Calculated properties

- yttrium scandium boride (Y3ScB8) (space group P6/mmm): DFT (PBEsol) formation energy -0.7 eV per atom